PBEsol ΔSCF on r2SCAN+rVV10 geometries run on SiO2(101) (α-cristobalite, single SiOH: 4.9 nm⁻²), O atom (in C6H14O3V; bonded to V; accepting an H bond from O) of the adsorbed product of the step O-H* + VO(OiPr)3 → O-VO(OiPr)2* + iPrOH, at a coverage of 0.61/nm² (remark: its lab check passed, but had no case like this; the product may have lower forms) finished: O 1s binding energy (referenced to the vacuum level of the adsorbate-free surface, calibrated to one measured line) = 536.95 eV, O 1s CLS relative to the substrate component = -0.99 eV